With r²SCAN with spin-orbit coupling, we obtain for Rh2InTe (P21/c) an E_g (r2SCAN+SOC) of 0.00 eV.